Simulation summary

rhombohedral AgBr₄ in R3̄m by vdW-DF3-opt2 → formation energy from the elements -0.10 eV atom⁻¹
monoclinic Tl₃LaCu₂S₄ in C2/m by r2SCAN+rVV10 → magnetization M 0.00 μ_B/atom
tetragonal AlVO₄ in I4̄ by DFT (r2SCAN) → magnetization M 0.00 μ_B/atom
trigonal Li₂TiCl₆ in P3̄1m by r2SCAN+rVV10 → theoretical density 2.41 g cm⁻³, cohesive energy of the solid 3.78 eV atom⁻¹